DFT results

Crystal & Symmetry & System & Theory & Remark & Work function [eV] \\
\hline
BaMn$_2$Bi$_2$ (100) surface & I4/mmm, tetragonal & 9.1-Å-thick slab & HSE12 & not the ground state; doubtful & 3.58 \\
HfTaNb (11$\bar{2}$0) surface & P3m1, trigonal & 11.7-Å-thick slab & r²SCAN+SOC & - & 4.57 \\
ScRh$_6$Ga$_5$ (010) surface & Cmmm, orthorhombic & 6.4-Å-thick slab & optB88-vdW & - & 5.02 \\
Sc$_2$PBi (11$\bar{2}$0) surface & P6$_3$/mmc, hexagonal & 9.4-Å-thick slab & HSEsol+SOC & doubtful: this k-mesh is coarse for a metal & 4.06 \\
ReGaSi (110) surface & P4/nmm, tetragonal & 6.7-Å-thick slab & HSEsol & - & 4.39 \\
Hf$_2$ZrNbN$_4$ (100) surface & I$\bar{4}$m2, tetragonal & 11.2-Å-thick slab & r²SCAN+SOC & - & 2.33 \\
Ca$_2$YAu$_2$AgIn$_3$ (010) surface & Amm2, orthorhombic & 6.8-Å-thick slab & GGA-PBEsol & - & 3.09 \\
Rb2Co2NiS4 & Fmmm & (110) surface, 7.3 Å film & r²SCAN+rVV10 & - & 3.78 \\
Mg2YAs2 & P-3m1 & (11-20) surface, 10.7 Å film & BEEF-vdW & - & 3.59 \\
IrO$_3$ (11$\bar{2}$0) surface & R$\bar{3}$c, rhombohedral & 12.0-Å-thick slab & r²SCAN & - & 6.79 \\
WPd$_5$Cu$_4$ (110) surface & P4/mmm, tetragonal & 5.9-Å-thick slab & r²SCAN+SOC & - & 4.87 \\
Ru$_5$Ir (10$\bar{1}$0) surface & P$\bar{6}$2m, hexagonal & 16.2-Å-thick slab & r²SCAN & - & 4.38 \\